* TiCoNi2Si2 (Pmc21), neutral Si vacancy (next to 1 Co, 4 Ni and 4 Ti), 24-atom cell, from the pure elements: PET-OMat-S (machine-learned potential) defect formation enthalpy ΔHf 2.2 eV
* SnGeO4 (Pmn21), (100) surface, 7.7 Å film: DFT-PBE (remark: doubtful: it includes the strain energy of another functional's geometry) surface energy σ 1.6 J m⁻²